DFT results

Cs2KRhF6 (Fm-3m); HSE; theoretical least direct gap 4.64 eV
SrCa(CO3)2 (R-3); HSE; theoretical least direct gap 7.11 eV
Rb2AgFeCl6 (#225); PBE0; theoretical least direct gap 3.00 eV; density 3.39 g/cm³
lead aluminate (#40); HSE; theoretical least direct gap 5.22 eV